[hybrid DFT (HSE06)] zinc blende aluminum phosphide (space group F-43m), S on the P site (SP), net charge +1 e: on-site force constant of S (in any direction) = 8.2 eV/Å²
[hybrid DFT (HSE06)] P_S–V_S complex with the vacancy across the layer in free-standing monolayer 2H-MoS₂ (remark: such values missed their lab check): transition level above valence band (+1/0) = 0.21 eV, transition level below conduction band (+1/0) = 2.02 eV, transition level relative to the vacuum level (+1/0) = -6.17 eV, transition level above valence band (0/-1) = 1.15 eV, transition level below conduction band (0/-1) = 1.07 eV, transition level relative to the vacuum level (0/-1) = -5.22 eV
[r2SCAN-D4//ωB97X-D3(BJ)] gas-phase ion-pair formation e⁻ + AlMe(nPr) → Al(nPr)⁺ + CH3⁻ + e⁻ (remark: not checked against measurements): thermochemical threshold energy at 0 K = 9.27 eV
[rev-vdW-DF2] O₃ on θ-TaN(0001) with a full NH layer in place of the next N layer, coverage 1.12 per nm², reacted: split into O (on Ta) and O2H (with H from the surface, on Ta), 1 O-O bond opened (remark: not checked against measurements; an idealized termination; other products may be lower): reactive adsorption energy from the gas (negative if exothermic) = -4.67 eV